When the reaction CH2CH2OH* → CH2CHOH* + H* on Ni(111) is calculated with optB88-vdW//rev-vdW-DF2 (remark: not checked against measurements), the energy of reaction with all species adsorbed separately is -0.18 eV.